Q: What does HSE06 on r2SCAN+rVV10 geometries give for polar orthorhombic (Pca21) HfO2 with Lu on 18.8% of the cation sites and compensating vacancies on 4.69% of the O sites (stress-free, one quasi-random Hf26Lu6O61 cell, lowest unconstrained path found for polarization reversal in 32 formula units) (remark: not checked against measurements; the polar phase is strongly distorted; a more distorted form of the stress-free polar phase is lower)?
A: The energy barrier to polarisation reversal, ΔE_b is 64.4 meV per formula unit.

Q: What does r2SCAN-D4//ωB97X-D3(BJ) give for the gas-phase dissociative electron attachment e⁻ + InMeCl2 → InCl2 + CH3⁻ (remark: not checked against measurements)?
A: The thermodynamic threshold (T = 0 K) is 2.53 eV.

Task: estimate the r2SCAN with semicore states result for a Zn atom (bonded to 4 O at 1.91 to 2.02 Å) in amorphous multicomponent oxide with In, Ga and Zn cations in a mole ratio of 3:1:1 (defect-free, quenched sample 2) (remark: such values missed their lab check; a learned potential made the glass; the sign means little, as η is near 1).
Answer: ⁶⁷Zn C_Q -14.6 MHz

Q: What does r2SCAN on PBEsol geometries give for randomly distributed substitutional Zr on Al sites in ZrAl3 (I4/mmm) (D023 structure, 12.0 per 100 lattice sites, or 16% of the Al sites)?
A: The approx. Zr share of PDOS(E_F) is 88 % and the approx. Al share of PDOS(E_F) is 12 %.

Task: estimate the ωB97X-D3(BJ) result for gaseous Co(CO)(NO)(CNMe)⁺ (doublet, cation of: carbonyl(methyl isocyanide)(nitrosyl)cobalt).
Answer: Co Hirshfeld charge 0.32 e, Hirshfeld fragment charge of CO 0.18 e, Hirshfeld charge on the nitrosyl ligand 0.17 e, Hirshfeld charge on the methyl isocyanide ligand 0.33 e, Hirshfeld spin population on the Co atom 1.80 and unpaired spin population on the carbon monoxide ligand from Hirshfeld analysis 0.01

Q: What does r²SCAN give for epsilon-HfH2 (I4/mmm) (r2SCAN structure)?
A: The areal ballistic conductance for transport normal to the (001) plane is 0.406 ×10¹⁵ S/m², the areal ballistic conductance for transport normal to the (100) plane is 0.403 ×10¹⁵ S/m², the areal ballistic conductance for transport normal to the (110) plane is 0.385 ×10¹⁵ S/m², the areal ballistic conductance for transport normal to the (101) plane is 0.404 ×10¹⁵ S/m² and the areal ballistic conductance for transport normal to the (111) plane is 0.399 ×10¹⁵ S/m².

Q: What does LAK with a full core hole on r2SCAN geometries give for an O atom (of a hydroxyl; neighbours Zn at 1.97 Å (which has 5 O), In at 2.31 Å (5 O), In at 2.34 Å (5 O); H at 0.998 Å; 1.0 Å from the defect) at interstitial H (charge +1; as a hydroxyl; nearest metals Zn at 2.3 Å, Zn at 2.3 Å, In at 2.6 Å, In at 2.9 Å and In at 3.0 Å) in amorphous multicomponent oxide with In, Ga and Zn cations in a mole ratio of 3:1:2 (1 eV broadening, energy scale calibrated to ZnO's measured peak) (remark: such values missed their lab check; a learned potential made the glass)?
A: The photon energy at which the O K-edge absorption cross section first reaches 0.25 Mb is 533.19 eV, the O K-edge XAS intensity-weighted average energy (IWAE, 528–548 eV) is 539.31 eV, the O K-edge XAS peak position (1st of 4 peaks) is 535.0 eV, the E_peak (O K-edge XAS, 2nd of 4 peaks) is 537.0 eV, the O K-edge absorption peak energy (3rd of 4 peaks) is 539.5 eV and the X-ray absorption peak energy E_p (O K edge, 4th of 4 peaks) is 546.4 eV.

Task: estimate the HSE06 + Boltzmann transport with a constant mean free path result for alpha-WP2 (r2SCAN structure, axes b < c < a) (remark: the same calculation in r2SCAN missed its lab check; so anisotropic that a polycrystal's value can lie far from the mean).
Answer: 295 K Hall concentration (unsigned, from the mean Hall coefficient) 1.60 ×10²² cm⁻³ and μ_Hall/ℓ (T = 295 K, MFP ℓ in nm) 1.01 cm²/Vs